Relaxed structures from a DFT study of these cases:
- H2O adsorbed on a full inhibitor layer of butanethiol (bound by BuSH + OH* → C4H9S* + H2O; 4.1 per nm²) on amorphous MoO3 with 4.1 OH per nm² (a model of molybdenum's native oxide)
- the reaction C4H9S* + H2O → BuSH + OH* at a full inhibitor layer of butanethiol (bound by BuSH + OH* → C4H9S* + H2O; 4.1 per nm²) on amorphous MoO3 with 4.1 OH per nm² (a model of molybdenum's native oxide)

They can include metastable forms and reference structures, such as a clean host or a free molecule. Learned potentials proposed many of the starting structures, and made any amorphous part.

A slab (C24H56Mo24O70S6), relaxed in r2SCAN+rVV10 with the first 43 atoms held:
180
Lattice="13 0 0 -6.5 11.2583 0 0 0 32.5" pbc="T T F"
O -2.151 4.494 6
O -0.95 9.185 7.229
O 8.567 1.091 7.396
Mo -2.117 4.834 7.626
O -1.539 6.527 7.747
O 6.435 5.624 7.984
O 9.152 5.327 8.115
O -0.499 4.087 8.322
O 10.257 3.019 8.43
O 5.813 8.746 8.506
O 2.169 2.164 8.592
O 3.189 4.625 8.637
Mo -1.074 8.255 8.609
O 0.763 7.199 8.722
Mo 8.963 1.84 8.828
O 2.924 8.847 8.979
O 7.749 3.328 9.081
Mo 7.602 5.463 9.164
O -2.623 8.65 9.317
O 4.824 2.537 9.488
Mo 2.947 3.269 9.6
O 0.022 9.267 9.84
O 9.829 0.616 9.915
O -0.38 1.605 9.937
O 7.693 7.056 9.885
Mo 1.635 8.255 9.87
Mo -0.291 3.282 9.985
O -5.095 9.765 10.029
O 7.378 1.193 10.089
Mo 6.277 8.704 10.109
O -2.503 11.09 10.23
Mo 6.331 2.698 10.397
O 1.331 3.843 10.587
O 6.424 4.612 10.554
O -1.199 6.78 10.633
O 5.244 7.024 10.683
O 5.21 9.742 10.908
Mo -3.538 9.984 10.949
O 9.081 5.018 10.977
O -1.529 3.874 11.064
O 2.178 7.141 11.236
O 3.85 4.557 11.278
O 2.118 9.838 11.312
O 3.047 2.082 11.504
Mo 9.003 0.251 11.615
O 9.103 2.458 11.718
Mo 4.91 5.75 11.892
O -2.693 8.607 11.939
O 5.983 2.446 12.054
Mo 9.671 4.053 12.286
Mo -1.506 7.246 12.259
O 7.336 8.269 12.342
O -4.101 10.892 12.358
O 10.33 0.208 12.632
O 7.535 0.525 12.839
O 0.172 7.674 12.808
O 0.788 2.031 12.892
O -2.179 5.789 12.953
Mo 2.713 1.635 13.147
O 6.075 5.072 13.097
O 3.882 6.617 13.089
Mo 1.898 6.841 13.204
O 1.413 5.26 13.518
O 4.542 0.802 13.6
O 11.127 3.206 13.561
O 8.575 4.389 13.606
Mo 6.27 1.187 13.982
O 3.166 2.995 14.029
Mo 7.137 8.375 14.055
Mo -0.507 2.259 14.17
O -1.907 8.185 14.353
O 5.492 9.087 14.404
O 6.573 2.842 14.639
O 7.129 6.715 14.715
O 2.101 7.648 14.7
O 1.791 0.656 14.85
O 11.838 0.686 14.78
Mo 6.812 4.772 14.908
O -4.501 9.155 14.885
O 2.988 10.503 15.105
O 6.591 0.255 15.357
O 0.193 3.049 15.482
Mo 4.59 10.36 15.559
O 5.447 4.922 15.884
Mo -2.487 8.326 15.981
H 2.916 6.644 16.1
O -3.297 6.695 16.237
O 8.079 4.696 16.256
S -2.421 10.823 16.279
Mo -4.893 11.07 16.428
O 6.458 10.327 16.53
H 4.1 5.862 16.678
O 3.364 6.439 16.939
S -1.042 5.199 17.02
H 1.694 8.039 16.972
O -1.123 8.222 16.978
H 1.612 9.791 16.975
H 7.983 1.277 17.319
Mo 9.646 5.042 17.291
S 9.903 2.678 17.481
H 7.65 6.989 17.48
H 6.517 8.332 17.49
O 1.603 1.011 17.618
C 1.942 8.925 17.551
S 3.787 8.973 17.577
H 3.812 1.858 17.679
H 7.522 2.936 17.673
H -0.226 3.137 17.873
S -4.238 9.067 17.868
H -0.72 10.839 17.901
S 3.912 11.08 17.876
C -1.759 11.173 17.94
H 5.532 1.921 17.971
C 8.208 2.137 17.958
H 0.919 4.456 18.04
C 7.371 7.899 18.01
C -0.126 4.174 18.207
C 4.615 1.402 18.263
H 12.376 0.913 18.531
H -2.29 10.558 18.667
H 0.28 8.845 18.817
H 6 10.441 18.834
O 9.237 5.434 18.87
C 11.86 0.055 18.962
H 5.06 6.877 19.038
C 1.367 8.866 18.951
H 6.284 5.63 19.126
H 1.536 6.744 19.192
C 8.043 1.78 19.428
H 7.03 1.379 19.55
H 3.684 3.684 19.485
C 7.044 7.608 19.465
H 1.599 9.789 19.495
C 5.945 6.56 19.598
H 8.718 0.958 19.687
C 4.307 1.625 19.74
C -0.525 4.338 19.66
H -1.543 3.96 19.798
C 1.791 7.646 19.759
H 3.313 1.213 19.946
H -0.551 5.4 19.925
H 2.881 7.631 19.869
H 5.364 3.498 19.977
H 7.945 7.263 19.98
H 6.735 8.535 19.964
C 4.358 3.097 20.115
H 7.635 3.779 20.12
H 0.568 2.569 20.224
C 11.489 0.284 20.416
H 5.01 1.058 20.362
C 8.25 2.922 20.412
H 9.285 3.273 20.351
H 10.894 1.198 20.516
H 1.423 4.063 20.529
C 0.434 3.596 20.586
H 3.274 10.266 20.676
H 4.806 9.439 20.824
H 12.436 0.479 20.935
H 0.048 7.605 21.049
H 4.739 5.613 21.14
C 5.576 6.306 21.054
C 1.138 7.616 21.132
C 4.285 10.367 21.083
H 4.074 3.257 21.157
H 6.42 5.887 21.607
H 5.287 7.237 21.551
H 1.44 6.733 21.699
H 1.414 8.498 21.718
C 7.918 2.504 21.836
H 6.865 2.224 21.927
C -0.052 3.582 22.029
H 8.513 1.638 22.14
H -1.019 3.077 22.111
H -0.182 4.599 22.407
H 8.113 3.308 22.548
C 4.217 10.516 22.596
H 0.651 3.068 22.688
H 10.21 0.183 22.879
H 5.22 10.545 23.029
H 3.678 9.686 23.054

A slab (C24H56Mo24O70S6), relaxed in r2SCAN+rVV10 with the first 43 atoms held:
180
Lattice="13 0 0 -6.5 11.2583 0 0 0 32.5" pbc="T T F"
O -2.151 4.494 6
O -0.95 9.185 7.229
O 8.567 1.091 7.396
Mo -2.117 4.834 7.626
O -1.539 6.527 7.747
O 6.435 5.624 7.984
O 9.152 5.327 8.115
O -0.499 4.087 8.322
O 10.257 3.019 8.43
O 5.813 8.746 8.506
O 2.169 2.164 8.592
O 3.189 4.625 8.637
Mo -1.074 8.255 8.609
O 0.763 7.199 8.722
Mo 8.963 1.84 8.828
O 2.924 8.847 8.979
O 7.749 3.328 9.081
Mo 7.602 5.463 9.164
O -2.623 8.65 9.317
O 4.824 2.537 9.488
Mo 2.947 3.269 9.6
O 0.022 9.267 9.84
O 9.829 0.616 9.915
O -0.38 1.605 9.937
O 7.693 7.056 9.885
Mo 1.635 8.255 9.87
Mo -0.291 3.282 9.985
O -5.095 9.765 10.029
O 7.378 1.193 10.089
Mo 6.277 8.704 10.109
O -2.503 11.09 10.23
Mo 6.331 2.698 10.397
O 1.331 3.843 10.587
O 6.424 4.612 10.554
O -1.199 6.78 10.633
O 5.244 7.024 10.683
O 5.21 9.742 10.908
Mo -3.538 9.984 10.949
O 9.081 5.018 10.977
O -1.529 3.874 11.064
O 2.178 7.141 11.236
O 3.85 4.557 11.278
O 2.118 9.838 11.312
O 3.044 2.083 11.499
Mo 9.003 0.25 11.616
O 9.097 2.46 11.721
Mo 4.913 5.751 11.891
O -2.697 8.604 11.94
O 5.982 2.447 12.054
Mo 9.67 4.054 12.286
Mo -1.508 7.243 12.26
O 7.307 8.253 12.35
O -4.1 10.893 12.357
O 10.321 0.205 12.644
O 7.526 0.515 12.83
O 0.166 7.68 12.809
O 0.777 2.017 12.875
O -2.172 5.778 12.948
Mo 2.706 1.638 13.141
O 6.101 5.098 13.084
O 3.89 6.621 13.091
Mo 1.908 6.872 13.207
O 11.125 3.19 13.546
O 4.53 0.808 13.597
O 8.579 4.394 13.612
O 1.429 5.299 13.567
Mo 6.266 1.173 13.978
O 3.15 3.001 14.02
Mo 7.111 8.361 14.063
Mo -0.508 2.253 14.164
O -1.937 8.155 14.363
O 5.489 9.113 14.382
O 6.598 2.814 14.647
O 2.124 7.722 14.677
O 1.771 0.671 14.847
O 11.84 0.696 14.802
O 7.153 6.728 14.775
O -4.538 9.18 14.847
Mo 6.811 4.755 14.903
O 2.97 10.586 15.182
O 6.571 0.213 15.336
O 0.19 3.087 15.446
Mo 4.573 10.365 15.6
O 5.395 4.913 15.797
Mo -2.471 8.293 16.007
H 2.871 6.617 16.078
O 8.043 4.673 16.282
O -3.281 6.673 16.296
S -2.437 10.801 16.252
Mo -4.907 11.068 16.417
O 6.447 10.312 16.54
H 4.049 5.818 16.636
O 3.316 6.392 16.912
H 1.655 7.997 16.981
O -1.083 8.212 16.967
H 1.598 9.751 17
S -1.067 5.167 17.129
H 8.012 1.203 17.268
Mo 9.612 4.999 17.333
H 3.828 1.904 17.512
S 9.904 2.639 17.488
H 7.642 6.995 17.529
O 1.594 1.002 17.612
H 7.515 2.85 17.616
H 6.515 8.343 17.589
C 1.915 8.874 17.567
S 3.762 8.896 17.594
S -4.224 9.072 17.84
H 5.535 1.963 17.872
C 8.207 2.063 17.916
H -0.3 3.04 17.891
H -0.737 10.884 17.874
S 3.912 10.984 17.942
C -1.776 11.221 17.897
C 4.601 1.467 18.149
H 0.884 4.319 18.085
C 7.394 7.91 18.067
C -0.167 4.061 18.256
H 12.375 0.8 18.618
H -2.31 10.642 18.65
H 0.25 8.822 18.831
O 9.177 5.377 18.91
H 6.002 10.322 18.882
C 1.336 8.808 18.965
C 5.36 11.189 19.03
H 3.62 3.809 19.23
H 6.348 5.675 19.212
H 1.44 6.679 19.165
H 5.128 6.928 19.28
C 8.007 1.697 19.38
H 6.995 1.283 19.474
C 7.152 7.633 19.541
H 1.594 9.714 19.526
C 4.238 1.763 19.6
H 8.684 0.882 19.656
C -0.541 4.188 19.72
C 6.06 6.589 19.745
C 1.723 7.561 19.75
H 3.236 1.362 19.789
H 5.287 3.646 19.777
C 4.277 3.251 19.904
H -1.569 3.836 19.859
H 2.812 7.51 19.86
H -0.53 5.241 20.019
H 8.079 7.283 20.002
H 7.553 3.685 20.077
H 6.88 8.563 20.054
H 0.494 2.367 20.22
H 4.917 1.227 20.274
H 9.205 3.2 20.342
C 8.174 2.835 20.377
C 11.48 0.128 20.487
H 1.413 3.818 20.537
H 10.877 1.036 20.598
C 0.408 3.389 20.608
H 3.277 10.084 20.688
H 3.965 3.457 20.93
H 4.816 9.276 20.869
H 12.42 0.319 21.018
H -0.024 7.543 21.035
C 1.065 7.524 21.121
C 4.275 10.195 21.123
C 5.834 6.285 21.219
H 5.017 5.578 21.364
H 6.733 5.86 21.671
H 1.342 6.623 21.672
H 1.363 8.387 21.723
C 7.815 2.403 21.791
H 5.587 7.196 21.773
H 6.764 2.108 21.857
H 8.416 1.543 22.102
C -0.044 3.361 22.062
H -1.031 2.899 22.156
H 7.983 3.205 22.512
H -0.119 4.373 22.466
C 4.163 10.33 22.634
H 0.65 2.8 22.691
H 3.627 11.241 22.908
H 3.63 9.484 23.071
H 5.152 10.378 23.096

A slab (C24H56Mo24O70S6), relaxed in r2SCAN+rVV10 with the first 43 atoms held:
180
Lattice="13 0 0 -6.5 11.2583 0 0 0 32.5" pbc="T T F"
O -2.151 4.494 6
O -0.95 9.185 7.229
O 8.567 1.091 7.396
Mo -2.117 4.834 7.626
O -1.539 6.527 7.747
O 6.435 5.624 7.984
O 9.152 5.327 8.115
O -0.499 4.087 8.322
O 10.257 3.019 8.43
O 5.813 8.746 8.506
O 2.169 2.164 8.592
O 3.189 4.625 8.637
Mo -1.074 8.255 8.609
O 0.763 7.199 8.722
Mo 8.963 1.84 8.828
O 2.924 8.847 8.979
O 7.749 3.328 9.081
Mo 7.602 5.463 9.164
O -2.623 8.65 9.317
O 4.824 2.537 9.488
Mo 2.947 3.269 9.6
O 0.022 9.267 9.84
O 9.829 0.616 9.915
O -0.38 1.605 9.937
O 7.693 7.056 9.885
Mo 1.635 8.255 9.87
Mo -0.291 3.282 9.985
O -5.095 9.765 10.029
O 7.378 1.193 10.089
Mo 6.277 8.704 10.109
O -2.503 11.09 10.23
Mo 6.331 2.698 10.397
O 1.331 3.843 10.587
O 6.424 4.612 10.554
O -1.199 6.78 10.633
O 5.244 7.024 10.683
O 5.21 9.742 10.908
Mo -3.538 9.984 10.949
O 9.081 5.018 10.977
O -1.529 3.874 11.064
O 2.178 7.141 11.236
O 3.85 4.557 11.278
O 2.118 9.838 11.312
O 3.036 2.086 11.496
Mo 9.008 0.251 11.617
O 9.102 2.456 11.711
Mo 4.912 5.75 11.894
O -2.69 8.61 11.948
O 5.984 2.451 12.055
Mo 9.67 4.05 12.284
Mo -1.512 7.238 12.261
O 7.33 8.267 12.358
O -4.105 10.893 12.355
O 10.33 0.207 12.642
O 7.535 0.525 12.829
O 0.159 7.681 12.809
O 0.768 2.032 12.872
O -2.171 5.769 12.946
Mo 2.692 1.636 13.137
O 6.078 5.076 13.099
O 3.886 6.619 13.09
Mo 1.904 6.875 13.202
O 4.533 0.816 13.574
O 11.115 3.173 13.555
O 8.576 4.383 13.606
O 1.426 5.304 13.572
Mo 6.262 1.187 13.963
O 3.143 2.989 14.031
Mo 7.126 8.365 14.07
Mo -0.514 2.242 14.17
O -1.946 8.117 14.39
O 5.475 9.069 14.418
O 6.575 2.832 14.638
O 7.137 6.706 14.734
O 2.121 7.738 14.664
O 1.744 0.657 14.818
O 11.842 0.673 14.818
Mo 6.816 4.762 14.912
O -4.523 9.157 14.9
O 2.996 10.531 15.157
O 6.566 0.236 15.33
O 0.188 3.068 15.457
Mo 4.599 10.343 15.592
O 5.441 4.906 15.875
H 2.91 6.693 15.996
Mo -2.466 8.293 16.037
S -2.44 10.799 16.186
O 8.075 4.67 16.27
O -3.303 6.686 16.359
Mo -4.902 11.06 16.397
O 6.467 10.283 16.547
H 4.066 5.851 16.565
O 3.332 6.429 16.832
H 1.652 9.747 16.879
H 1.652 8 17.018
O -1.074 8.206 16.991
H 3.793 2.025 17.072
S -1.071 5.165 17.133
H 8.063 1.166 17.199
H 5.518 2.129 17.309
Mo 9.611 4.993 17.352
S 9.913 2.632 17.496
H 7.519 2.799 17.546
C 1.918 8.918 17.536
O 1.607 1.012 17.575
S 3.766 8.904 17.598
C 4.602 1.712 17.737
H 7.686 7.061 17.666
C 4.703 0.185 17.765
H -0.257 3.045 17.835
H 6.568 8.412 17.778
H -0.765 11.093 17.821
C 8.215 2.022 17.863
S -4.158 9.139 17.895
S 3.943 11.001 17.927
H 0.902 4.343 18.051
C -0.139 4.058 18.231
C 7.473 7.983 18.209
H 3.341 4.102 18.385
H 12.425 0.798 18.571
H 5.077 4.276 18.578
H -2.367 11.009 18.587
H 0.266 9.433 18.711
O 9.156 5.339 18.931
C 1.255 9.008 18.901
H 6.025 10.326 18.879
C 4.185 3.826 19.021
H 0.475 7.027 18.96
C 5.398 11.207 19.007
C 4.325 2.315 19.11
H 2.922 6.652 19.202
H 7.011 1.1 19.35
C 7.97 1.634 19.314
H 6.54 5.75 19.41
H 3.401 1.875 19.501
H 5.295 6.977 19.537
H 1.778 9.729 19.537
H 8.722 0.906 19.635
C 1.054 7.679 19.623
C -0.48 4.129 19.707
C 7.316 7.715 19.697
H 5.122 2.049 19.813
H -1.502 3.765 19.863
H 7.196 3.526 19.989
H 4.032 4.28 20.002
H -0.464 5.169 20.048
C 6.255 6.654 19.955
H 0.542 2.281 20.127
C 2.331 6.972 20.061
H 8.272 7.381 20.109
H 7.059 8.647 20.217
C 7.94 2.786 20.307
H 8.902 3.305 20.294
H 1.513 3.704 20.394
C 11.537 0.189 20.461
C 0.503 3.3 20.528
H 0.421 7.866 20.497
H 10.936 1.101 20.555
H 2.093 6.079 20.644
H 2.953 7.618 20.687
H 3.345 10.146 20.728
H 4.89 9.352 20.918
H 12.485 0.397 20.972
C 4.347 10.277 21.147
C 6.103 6.332 21.434
H 5.346 5.564 21.601
C 7.626 2.305 21.717
H 6.65 1.814 21.76
H 7.047 5.97 21.849
C 0.148 3.272 22.008
H 5.808 7.218 22.005
H 8.37 1.579 22.056
H -0.849 2.853 22.165
H 7.616 3.13 22.431
H 0.148 4.281 22.428
H 0.858 2.672 22.582
C 4.251 10.465 22.653
H 10.214 0.125 22.901
H 3.726 9.634 23.126
H 5.245 10.533 23.102

A slab (C24H56Mo24O70S6), relaxed in r2SCAN+rVV10 with the first 43 atoms held:
180
Lattice="13 0 0 -6.5 11.2583 0 0 0 32.5" pbc="T T F"
O -2.151 4.494 6
O -0.95 9.185 7.229
O 8.567 1.091 7.396
Mo -2.117 4.834 7.626
O -1.539 6.527 7.747
O 6.435 5.624 7.984
O 9.152 5.327 8.115
O -0.499 4.087 8.322
O 10.257 3.019 8.43
O 5.813 8.746 8.506
O 2.169 2.164 8.592
O 3.189 4.625 8.637
Mo -1.074 8.255 8.609
O 0.763 7.199 8.722
Mo 8.963 1.84 8.828
O 2.924 8.847 8.979
O 7.749 3.328 9.081
Mo 7.602 5.463 9.164
O -2.623 8.65 9.317
O 4.824 2.537 9.488
Mo 2.947 3.269 9.6
O 0.022 9.267 9.84
O 9.829 0.616 9.915
O -0.38 1.605 9.937
O 7.693 7.056 9.885
Mo 1.635 8.255 9.87
Mo -0.291 3.282 9.985
O -5.095 9.765 10.029
O 7.378 1.193 10.089
Mo 6.277 8.704 10.109
O -2.503 11.09 10.23
Mo 6.331 2.698 10.397
O 1.331 3.843 10.587
O 6.424 4.612 10.554
O -1.199 6.78 10.633
O 5.244 7.024 10.683
O 5.21 9.742 10.908
Mo -3.538 9.984 10.949
O 9.081 5.018 10.977
O -1.529 3.874 11.064
O 2.178 7.141 11.236
O 3.85 4.557 11.278
O 2.118 9.838 11.312
O 3.038 2.084 11.49
Mo 9.006 0.25 11.618
O 9.097 2.459 11.715
Mo 4.914 5.752 11.893
O -2.7 8.602 11.95
O 5.982 2.453 12.055
Mo 9.673 4.051 12.283
Mo -1.514 7.236 12.261
O 7.282 8.248 12.356
O -4.1 10.895 12.353
O 10.317 0.203 12.656
O 7.525 0.515 12.819
O 0.153 7.693 12.808
O 0.766 2.016 12.861
O -2.162 5.76 12.943
Mo 2.695 1.646 13.133
O 6.108 5.109 13.085
O 3.894 6.626 13.091
Mo 1.916 6.919 13.206
O 11.114 3.158 13.541
O 4.524 0.829 13.586
O 8.584 4.391 13.613
O 1.443 5.364 13.641
Mo 6.263 1.178 13.964
O 3.132 3.014 14.01
Mo 7.091 8.352 14.071
Mo -0.512 2.233 14.162
O -1.965 8.099 14.398
O 5.463 9.087 14.403
O 6.61 2.809 14.645
O 2.151 7.84 14.63
O 1.753 0.684 14.829
O 11.855 0.675 14.822
O 7.18 6.722 14.796
O -4.576 9.208 14.832
Mo 6.83 4.754 14.904
O 2.983 10.63 15.249
O 6.557 0.202 15.313
O 0.184 3.092 15.428
Mo 4.585 10.351 15.637
O 5.402 4.906 15.78
H 2.882 6.708 15.955
Mo -2.426 8.245 16.064
S -2.438 10.753 16.174
O 8.048 4.647 16.297
O -3.261 6.643 16.391
Mo -4.899 11.047 16.383
H 4.015 5.82 16.493
O 6.464 10.28 16.554
O 3.295 6.405 16.781
H 1.652 9.717 16.922
H 3.803 1.998 17.029
H 1.641 7.967 17.048
O -1.011 8.169 16.981
H 8.097 1.095 17.187
S -1.075 5.118 17.21
H 5.53 2.091 17.257
Mo 9.599 4.944 17.383
S 9.922 2.591 17.498
H 7.524 2.721 17.514
O 1.633 0.971 17.589
H 7.685 7.015 17.649
C 1.914 8.879 17.57
S 3.764 8.851 17.622
C 4.703 0.161 17.745
C 4.613 1.688 17.695
C 8.228 1.958 17.847
H 6.571 8.368 17.761
S -4.158 9.095 17.839
H -0.768 11.064 17.811
H -0.303 2.955 17.864
S 3.96 10.93 17.999
H 0.897 4.218 18.053
C 7.48 7.941 18.186
C -0.147 3.961 18.26
H 3.38 4.103 18.323
H 5.122 4.255 18.498
H 12.462 0.698 18.627
H -2.375 11.002 18.571
H 0.273 9.396 18.763
C 1.26 8.959 18.941
H 6.042 10.225 18.933
C 4.227 3.823 18.954
O 9.134 5.294 18.958
H 0.461 6.985 18.986
C 4.348 2.311 19.06
C 5.427 11.113 19.066
H 2.91 6.59 19.186
H 7.014 1.037 19.328
C 7.969 1.578 19.298
H 6.539 5.732 19.408
H 3.42 1.888 19.46
H 8.723 0.859 19.634
H 5.311 6.972 19.568
C 1.056 7.623 19.648
H 1.793 9.669 19.581
C -0.445 4.032 19.745
C 7.343 7.689 19.68
H 5.144 2.043 19.763
H -1.466 3.678 19.928
H 4.09 4.291 19.931
H 7.181 3.472 19.955
C 6.278 6.638 19.962
H 0.577 2.178 20.14
H -0.411 5.072 20.085
C 2.332 6.9 20.057
H 8.302 7.35 20.079
H 7.102 8.627 20.197
C 7.921 2.734 20.286
H 8.882 3.254 20.286
H 1.561 3.597 20.381
C 11.572 0.1 20.521
C 0.554 3.197 20.542
H 0.437 7.805 20.534
H 10.977 1.016 20.613
H 2.096 5.998 20.628
H 2.968 7.53 20.686
H 3.377 10.06 20.775
H 12.522 0.303 21.032
H 4.919 9.267 20.995
C 4.373 10.194 21.207
C 6.16 6.311 21.443
H 5.395 5.553 21.626
H 6.612 1.762 21.723
C 7.587 2.257 21.692
H 7.109 5.931 21.83
H 8.329 1.535 22.045
C 0.237 3.17 22.03
H 5.895 7.198 22.027
H -0.757 2.754 22.213
H 7.563 3.085 22.403
H 0.251 4.179 22.45
H 0.96 2.568 22.586
C 4.253 10.397 22.71
H 10.207 0.057 22.939
H 3.726 9.568 23.184
H 5.24 10.476 23.173

A slab (C24H54Mo24O69S6), relaxed in r2SCAN+rVV10 with the first 43 atoms held:
177
Lattice="13 0 0 -6.5 11.2583 0 0 0 32.5" pbc="T T F"
O -2.151 4.494 6
O -0.95 9.185 7.229
O 8.567 1.091 7.396
Mo -2.117 4.834 7.626
O -1.539 6.527 7.747
O 6.435 5.624 7.984
O 9.152 5.327 8.115
O -0.499 4.087 8.322
O 10.257 3.019 8.43
O 5.813 8.746 8.506
O 2.169 2.164 8.592
O 3.189 4.625 8.637
Mo -1.074 8.255 8.609
O 0.763 7.199 8.722
Mo 8.963 1.84 8.828
O 2.924 8.847 8.979
O 7.749 3.328 9.081
Mo 7.602 5.463 9.164
O -2.623 8.65 9.317
O 4.824 2.537 9.488
Mo 2.947 3.269 9.6
O 0.022 9.267 9.84
O 9.829 0.616 9.915
O -0.38 1.605 9.937
O 7.693 7.056 9.885
Mo 1.635 8.255 9.87
Mo -0.291 3.282 9.985
O -5.095 9.765 10.029
O 7.378 1.193 10.089
Mo 6.277 8.704 10.109
O -2.503 11.09 10.23
Mo 6.331 2.698 10.397
O 1.331 3.843 10.587
O 6.424 4.612 10.554
O -1.199 6.78 10.633
O 5.244 7.024 10.683
O 5.21 9.742 10.908
Mo -3.538 9.984 10.949
O 9.081 5.018 10.977
O -1.529 3.874 11.064
O 2.178 7.141 11.236
O 3.85 4.557 11.278
O 2.118 9.838 11.312
O 3.046 2.066 11.519
Mo 9.008 0.253 11.625
O 9.067 2.463 11.743
Mo 4.888 5.776 11.889
O -2.717 8.586 11.938
O 5.972 2.458 12.058
Mo 9.661 4.061 12.305
Mo -1.514 7.235 12.254
O 7.325 8.293 12.374
O -4.075 10.874 12.376
O 10.302 0.207 12.684
O 7.498 0.504 12.814
O 0.138 7.749 12.758
O 0.779 1.869 12.923
O 6.149 5.141 13.032
O -2.129 5.747 12.955
O 3.919 6.668 13.098
Mo 2.707 1.622 13.165
Mo 1.954 7.127 13.222
O 11.107 3.104 13.521
O 8.605 4.438 13.641
O 4.561 0.816 13.655
Mo 6.287 1.22 13.97
O 3.11 3.018 14.013
O 1.487 5.71 14.011
Mo 7.152 8.439 14.089
Mo -0.522 2.198 14.189
O 2.204 8.362 14.35
O -1.932 8.098 14.365
O 5.657 9.37 14.392
O 6.593 2.91 14.612
O 6.971 6.801 14.793
O 1.972 0.622 14.943
Mo 6.646 4.818 14.881
O -4.426 9.112 14.908
O 11.901 0.728 15.015
O 6.657 0.337 15.355
O 0.222 3.154 15.359
O 3.076 10.795 15.46
O 5.153 4.91 15.612
Mo 4.619 10.324 15.895
Mo -2.443 8.235 16.007
O 7.753 4.815 16.316
H 3.122 5.771 16.329
O -3.342 6.603 16.273
S -2.225 10.696 16.445
Mo -4.741 11.048 16.521
S 4.239 8.132 16.597
H 1.864 8.278 16.622
O 6.627 10.322 16.614
H 1.487 5.366 16.728
S 9.595 2.661 16.784
O -1.058 7.971 16.934
S -1.169 4.966 17.056
H 2.945 3.432 17.218
Mo 9.528 4.948 17.201
C 2.468 5.55 17.175
H 8.013 1.028 17.309
H 7.286 2.628 17.417
C 2.605 8.097 17.405
H 7.675 7.002 17.53
O 1.729 1.004 17.694
C 8.149 2.03 17.721
H 6.631 8.387 17.734
H -1.003 2.72 17.75
H 0.544 3.563 17.821
C 2.998 4.305 17.871
S -4.089 9.009 17.92
H -0.415 11.029 17.889
S 4.146 11.127 18.045
C -0.508 3.635 18.097
C 2.403 6.763 18.105
C 7.506 7.887 18.143
H 2.58 8.947 18.098
C -1.442 10.732 18.117
H 4.045 4.45 18.159
H -1.424 9.71 18.492
H 1.428 6.804 18.609
H 4.5 1.448 18.796
H 2.438 4.077 18.785
O 9.182 5.017 18.844
H 3.155 6.66 18.896
H 5.206 9.239 18.963
C 4.406 0.405 19.118
H 6.295 5.675 19.101
H 6.237 10.666 19.118
H 3.337 0.199 19.175
C 8.324 2.015 19.247
C 5.216 10.299 19.244
H 5.219 7.032 19.299
H 9.317 2.391 19.512
H 8.302 0.974 19.591
C -0.686 3.806 19.593
C 7.293 7.508 19.599
H 7.313 3.858 19.68
C 6.109 6.557 19.726
H 6.276 2.45 19.751
H -1.751 3.874 19.84
H -0.456 1.7 19.915
H -0.228 4.746 19.92
C 7.274 2.817 20.005
H 8.194 7.033 19.999
H 1.02 2.603 20.128
H 7.118 8.409 20.197
H 2.629 10.081 20.233
C -0.055 2.629 20.333
C 5.001 0.209 20.51
H 6.085 0.367 20.487
H 3.543 8.673 20.738
C 4.696 10.486 20.664
H -1.649 10.424 20.81
H 11.063 0.293 20.88
C 3.395 9.742 20.939
H 4.488 2.183 21.25
H 5.014 5.425 21.223
C 5.84 6.138 21.162
H 5.471 10.128 21.353
C 4.353 1.136 21.53
C 7.501 2.738 21.508
H 3.278 0.948 21.589
H 6.722 5.669 21.603
C -0.307 2.679 21.832
H 8.47 3.172 21.772
H 5.582 7.003 21.78
H 7.498 1.7 21.853
H -1.379 2.662 22.05
H 6.731 3.274 22.064
H 0.151 1.83 22.345
H 0.102 3.593 22.27
C 2.901 9.943 22.364
H 4.776 0.998 22.526
H 1.962 9.415 22.541
H 2.733 11.003 22.57
H 3.632 9.578 23.09
